Q: What does RPBE ΔSCF on r²SCAN+rVV10 geometries give for a surface Ti atom (bonded to 5 N, and to O of the adsorbate; 0.1 Å below the adsorbate-free surface's top heavy atom) beside intact adsorbed COS on clean (100)-oriented TiN surface (surface coverage 0.86 nm⁻²) (remark: its lab check passed, but had no case like this)?
A: The core-level Ti 2p3/2 binding-energy shift (relative to the substrate's own line) is 0.19 eV.

Q: What does r²SCAN ΔSCF on r²SCAN+rVV10 geometries give for a surface Ti atom (bonded to 4 O, and to O of the adsorbate; 1.5 Å below the adsorbate-free surface's top heavy atom) beside reacted acetone (turned into C3H7O2 (with OH from the slab, on Ti)) on OH-terminated anatase TiO2(001) (4.7 terminal OH nm⁻²) (surface coverage 0.78 nm⁻²) (remark: the real surface's full reconstruction is left out; other products may be lower; less sure for a transition metal in a compound)?
A: The core-level Ti 2p3/2 binding-energy shift (relative to the substrate's own line) is -0.37 eV, the initial-state part of the Ti 2p3/2 shift (relative to the substrate's own line) is -0.59 eV and the final-state (screening) part of the Ti 2p3/2 shift (relative to the substrate's own line) is 0.22 eV.

Q: What does PBEsol ΔSCF on r²SCAN+rVV10 geometries give for a surface Ti atom (bonded to H and 8 Si; 0.1 Å below the adsorbate-free surface's top heavy atom) beside intact adsorbed W(NtBu)2(NMe2)2 on TiSi2(001) (Strukturbericht C54, clean surface) (surface coverage 0.64 nm⁻²) (remark: its lab check passed, but had no case like this; the thin slab distorts; the surface is metastable, as it has a lower form; partly dissociated, with a bond stretched by over 18%; a bond of the surface opens)?
A: The core-level Ti 2p3/2 binding-energy shift (relative to the substrate's own line) is 0.22 eV.